amine-functionalized monoclinic HfO2(001) bearing 3.8 bridging NH2 and 3.8 bridging OH groups per square nanometer, reaction O-H* + MoO2Cl2 → O-MoO2Cl* + HCl at a full inhibitor layer of aniline (bound by aniline + NH2* → C6H6N* + NH3; 3.8 per nm²), less one molecule per cell,, A = 1.06 nm², P = 10 Pa
functional: transition-state theory on rev-vdW-DF2//r2SCAN+rVV10
remark: not checked against measurements; from a constrained structure, not a true saddle; the slab has a lower form; the true top may be higher; with estimated vibrations
log10 of the rate constant from the adsorbed state in s⁻¹ at 400 °C: 4.1

clean ruthenium (0001) surface, reaction [C6H17N2Si]* + CoCp2 → C5H5* + [C6H17N2Si]Co(C5H5)* (CoCp2 = bis(cyclopentadienyl)cobalt) at a full inhibitor layer of bis(dimethylamino)dimethylsilane (bound by SiMe2(NMe2)2 → SiC6H17N2* + ½ H2; 1.9 per nm²), A = 1.57 nm², P = 10 Pa
functional: transition-state theory on optB88-vdW//r2SCAN+rVV10
remark: not checked against measurements; from a constrained structure, not a true saddle; with estimated vibrations
log10 of the rate constant from the adsorbed state in s⁻¹ at 250 °C: -13.9

bare W(110), reaction [C8H20NSi]* + HfCl4 → Cl* + [C8H20NSi]HfCl3* at a full inhibitor layer of (tert-butyl)(dimethylamino)dimethylsilane (bound by SiMe2(tBu)(NMe2) → SiC8H20N* + ½ H2; 2.0 per nm²), 1.48 nm² cell, gas at 10 Pa
functional: transition-state theory on optB88-vdW//r2SCAN+rVV10
remark: not checked against measurements; an unconfirmed saddle; with estimated vibrations
log10 of the rate constant from the adsorbed state in s⁻¹ at 250 °C: -1.2

clean copper (111) surface, reaction [C8H20NSi]* + HfCl4 → Cl* + [C8H20NSi]HfCl3* at a full inhibitor layer of butyl(dimethylamino)dimethylsilane (bound by SiMe2(nBu)(NMe2) → SiC8H20N* + ½ H2; 1.3 per nm²), A = 1.48 nm², P = 10 Pa
functional: transition-state theory on rev-vdW-DF2//r2SCAN+rVV10
remark: not checked against measurements; with estimated vibrations
log10 of the rate constant from the adsorbed state in s⁻¹ at 250 °C: 1.8

a-SiO2 with an OH site density of 4.1 sites/nm², reaction O-[C3H9Si]* + CoCp(CO)2 → O-Co(CO)2* + [C3H9Si]C5H5 (CoCp(CO)2 = dicarbonyl(cyclopentadienyl)cobalt) at a full inhibitor layer of (dimethylamino)trimethylsilane (bound by SiMe3(NMe2) + H* → SiC3H9* + C2H7N; 2.8 per nm²), less one molecule per cell,, A = 1.45 nm², P = 10 Pa
functional: transition-state theory on ωB97M-V//r2SCAN+rVV10
remark: not checked against measurements; from a constrained structure, not a true saddle; one patch of a glass that a learned potential made; the slab has a lower form; with estimated vibrations
log10 of the rate constant from the adsorbed state in s⁻¹ at 250 °C: -26.7